{"formula": "AgZnGaSe3", "sg": "Cm, No. 8", "case": "under uniaxial strain of +1% in the [010] direction", "xc": "MACE-MPA-0 (machine-learned potential)", "volume [Å³ per atom]": 25.3}